Calculated properties

A Zn atom (neighbours O at 1.94, 1.98 and 2.02 Å; nearest metal Ga at 2.84 Å; 2.06 Å from the defect) at an O vacancy holding one H (charge 0; as H on metal; the missing O was bonded to 1 In, 1 Ga and 2 Zn; nearest metals Ga at 1.8 Å, Zn at 2.1 Å, In at 2.4 Å, Zn at 2.5 Å and Ga at 3.5 Å) in amorphous InGaZnO4 (cooled at 3 K/ps) was studied in LAK on r2SCAN geometries (remark: not checked against measurements; a learned potential made the glass; it may ionize in a larger cell; the isotropic part lacks core polarization; this form is never the stable one in HSE06), where its ⁶⁷Zn Fermi contact coupling constant equals 204 MHz, its smallest-magnitude principal value of the ⁶⁷Zn hyperfine tensor equals 193 MHz, its ⁶⁷Zn hyperfine coupling Ayy (intermediate-magnitude principal value) equals 194 MHz and its largest-magnitude ⁶⁷Zn A-tensor principal component equals 224 MHz.